When the reaction Al(C2H5)Br* → Al(C2H5)* + Br* on Al-terminated γ-TiAl(110) is calculated with rev-vdW-DF2 (remark: this method puts whole depositions too far uphill), the energy of reaction with all species adsorbed separately is 0.09 eV.
We ran r2SCAN+rVV10//rev-vdW-DF2 on splitting of chemisorbed SiHCH3 into adsorbed SiCH3 and a hydrogen adatom on Si-terminated NbSi2(10-12) (remark: not checked against measurements) and found that its energy of reaction with all species adsorbed separately is -0.43 eV.